Simulation summary

With r²SCAN, we obtain for an In atom (bonded to 5 O; 3.05 Å from the defect) at interstitial H (charge -1; as H on metal; nearest metals Zn at 1.7 Å, In at 1.9 Å, Zn at 2.4 Å, In at 3.1 Å and Ga at 3.5 Å) in InGaZnO₄ with an amorphous structure (remark: not checked against measurements; a learned potential made the glass; usually not the lowest form at this charge; without the cell's charged background, about 0.2 eV higher per unit of positive charge; with the core hole its sign may differ) an In 1s binding energy shift without final-state effects, relative to the In average in the defect-free film of -0.34 eV and an initial-state contribution to the In 1s binding energy shift, referenced to the same atom with no defect present of -0.01 eV.